Computed values

1. solid Fe(C10H16NO2)(hmds) (C10H16NO2 has SMILES CC([O-])=CC(C)=NCC1CCCO1), molecular crystal, space group P21/c, 4 formula units per primitive cell: r2SCAN+rVV10//rev-vdW-DF2 (remark: the same calculation in rev-vdW-DF2 missed its lab check on differences between like compounds) energy of sublimation in the static-lattice approximation 147.5 kJ/mol, enthalpy of sublimation at 298 K, estimated as the static sublimation energy minus 2RT 142.6 kJ/mol
2. solid Tb(C5H4SiMe3)3 (C5H4SiMe3 has SMILES C[Si](C)(C)c1cc[cH-]c1), molecular crystal, space group Pbca, 8 formula units per primitive cell: r2SCAN-D4//rev-vdW-DF2 (remark: the same calculation in rev-vdW-DF2 missed its lab check on differences between like compounds) energy of sublimation in the static-lattice approximation 132.7 kJ/mol, enthalpy of sublimation at 298 K, estimated as the static sublimation energy minus 2RT 127.8 kJ/mol, D4 London dispersion contribution to the sublimation energy (no vibrations) 96.7 kJ/mol
3. sublimation Ga2(C7H16NO)2(tBu)4(s) → Ga2(C7H16NO)2(tBu)4(g) (C7H16NO has SMILES CC(C)(C)NCCC[O-]), crystalline molecular solid, C2/c, 4 formula units per primitive unit cell, crystallographic disorder removed in the model: r2SCAN+rVV10//rev-vdW-DF2 (remark: the same calculation in rev-vdW-DF2 missed its lab check on differences between like compounds) energy of sublimation in the static-lattice approximation 187.4 kJ/mol, enthalpy of sublimation at 298 K, estimated as the static sublimation energy minus 2RT 182.5 kJ/mol
4. solid Fe(C5H4Cl)(C5H5) (C5H4Cl has SMILES Clc1cc[cH-]c1), crystalline molecular solid, P21/c, 8 formula units per primitive unit cell, crystallographic disorder removed in the model: rev-vdW-DF2 (remark: this method missed its lab check on differences between like compounds; this functional's sublimation energies depend on the pseudopotentials) energy of sublimation in the static-lattice approximation 85.6 kJ/mol, enthalpy of sublimation at 298 K, estimated as the static sublimation energy minus 2RT 80.7 kJ/mol, intermolecular cohesive energy (molecules fixed in their crystal conformation) 88.0 kJ/mol, intramolecular energy change on going from the crystal conformation to the relaxed gas-phase conformation -2.4 kJ/mol